When CaF2-type PtAl₂ is calculated with PBEsol with the coupling to phonons, the Sommerfeld constant γ is 3.91 mJ/(mol K²).